crystal, symmetry, theory, formation energy per atom [eV per atom]
In1 Ir1 Y1, "P6̄2m, #189", r²SCAN, -0.80